First-principles data

According to HSEsol, a neutral Sb vacancy (5-fold site) in a sheet of BiSb2GaSe6 (20-atom cell) has a calculated occupied-unoccupied gap of 0.784 eV, a total magnetization of the cell of 1 μ_B and a maximum site-projected spin moment of 0.311 μ_B.